| formula | symmetry | case | theory | remark | ionization energy [eV] | experimental value |
|---|---|---|---|---|---|---|
| ordered Ga0.5Al0.5P | R-3m | (11-20) surface plane, 7.7 Å thin film | HISS+SOC | - | 5.83 | - |
| MnHfF6 | R-3 | (10-10) surface, 6.7 Å film | DFT (PBEsol) | - | 6.61 | - |
| Gd2SCl4 | C2/c | (001) surface plane, 10.3 Å thin film | HISS | - | 8.78 | - |
| Cd3O2S | Cc | (010) surface plane, 11.3 Å thin film | DFT (r2SCAN) | - | 6.23 | - |
| Ba2ThAg2Se5 | C2/m | (010) surface plane, 8.7 Å thin film | HISS | - | 5.47 | - |
| KBH4 | P42/nmc | (100) surface, 9.3 Å film | HISS | - | 7.94 | - |
| Sc2InN3 | Cmcm | (001) surface plane, 6.8 Å thin film | DFT (r2SCAN) | - | 4.25 | - |
| HfZrS2Se2 | - | freestanding sheet | DFT-LDA | - | 6.13 | - |
| silicon arsenide | - | freestanding sheet | mBEEF | - | 5.99 | - |
| ScTe4 | P4/mcc | (100) surface, 12.6 Å film | r²SCAN+SOC | - | 5.26 | - |
| Cd3S2Te | Imm2 | (010) surface, 19.3 Å film | hybrid DFT (HSE06) | - | 5.71 | - |
| Cs5F4Cl | C2/m | (110) surface plane, 8.1 Å thin film | DFT (r2SCAN) | - | 5.39 | - |
| Cs2CuAuCl6 | I4/mmm | (100) surface plane, 14.2 Å thin film | DFT (PBEsol) | - | 5.92 | - |
| TeSe2 | C2 | freestanding sheet, 3-layer stack | r²SCAN+D3(BJ) | - | 5.26 | - |
| Mg3ZnO4 | P4/nmm | (100) surface, 7.5 Å film | r²SCAN+rVV10 | - | 4.45 | - |
| RbCaSb | P4/nmm | (100) surface plane, 13.3 Å thin film | DFT (r2SCAN) | - | 3.59 | - |
| Na2CdTiO4 | I-4 | (100) surface, 10.2 Å film | DFT (PBEsol) | - | 6.01 | - |
| pyrite-type SiN2 | - | (110) surface plane, 9.4 Å thin film | DFT-LDA | - | 5.89 | - |
| HfSnPtSe6 | - | neutral antisite Hf on the Sn sublattice (Hf_Sn) in a sheet, 36-atom simulation cell | r²SCAN+D3(BJ)-ATM | - | 6.01 | - |
| SbSeCl | R-3m | sheet, 2 layers | rVV10 | - | 6.00 | - |
| MgCd2Se3 | C2/m | (100) surface, 11.8 Å film | hybrid DFT (HSE06) | - | 5.52 | - |
| corundum-type In2O3 | R-3c | (11-20) surface, 11.0 Å film | hybrid DFT (HSE06) | - | 7.55 | In2O3 (Ia-3): ionisation energy 8.15 eV |
| zircon-type yttrium chromate(V) | - | (110) surface plane, 5.0 Å thin film | DFT (r2SCAN) | - | 5.61 | - |
| TlNO2 | P3121 | (10-10) surface, 6.4 Å film | DFT-LDA | - | 5.25 | - |
| NpO2 | Fm-3m | (110) surface, 3.8 Å film | DFT (r2SCAN) | - | 3.48 | - |
| Eu2O2S | P-3m1 | (10-11) surface, 11.9 Å film | HISS | - | 2.45 | - |
| KHfO3 | C2/c | (010) surface plane, 11.4 Å thin film | hybrid DFT (HSE06) | - | 2.81 | - |
| ordered WS1.5Se0.5 | P21/m | freestanding sheet, thickness 1 layer | r²SCAN+D3(BJ) | doubtful | 5.92 | - |
| ordered Mg0.2Cd0.8O | I-4 | (100) surface plane, 11.8 Å thin film | DFT (PBEsol) | - | 5.75 | - |
| RaAg2SiSe4 | I222 | (001) surface plane, 4.2 Å thin film | DFT (PBEsol) | - | 5.40 | - |
| BaZrN2 | P4/nmm | (100) surface plane, 6.2 Å thin film | HLE17 | - | 3.48 | - |
| CdHg2Zn2Te5 | R3m | (010) surface, 4.5 Å film | DFT (r2SCAN) | - | 5.48 | - |